Computed values

[PET-OMat-S+D3(BJ) (machine-learned potential)] YScIn2N4 (P4mm): volume = 12.8 A^3/atom